{"compound": "YbMgNiH4", "space_group": "P2_13, cubic", "system": "electron transport", "method": "HSE06 + spin-orbit coupling", "absolute Seebeck coefficient S(T = 600 K) at doping level N = 1e+18 cm⁻³ [μV K⁻¹]": -760, "absolute Seebeck coefficient S(T = 600 K) at doping level N = 1e+19 cm⁻³ [μV K⁻¹]": -561, "absolute Seebeck coefficient S(T = 600 K) at doping level N = 1e+20 cm⁻³ [μV K⁻¹]": -364, "absolute Seebeck coefficient S(T = 600 K) at doping level N = 1e+21 cm⁻³ [μV K⁻¹]": -170}
{"compound": "Y2Si2O7", "space_group": "P21/m", "system": "holes", "method": "HSE06 + spin-orbit coupling", "remark": "The holes are so heavy that they may hop rather than move in bands, which the calculation assumes", "absolute Seebeck coefficient S(T = 600 K) at doping level N = 1e+18 cm⁻³ [μV K⁻¹]": 786, "absolute Seebeck coefficient S(T = 600 K) at doping level N = 1e+19 cm⁻³ [μV K⁻¹]": 588, "absolute Seebeck coefficient S(T = 600 K) at doping level N = 1e+20 cm⁻³ [μV K⁻¹]": 390, "absolute Seebeck coefficient S(T = 600 K) at doping level N = 1e+21 cm⁻³ [μV K⁻¹]": 193}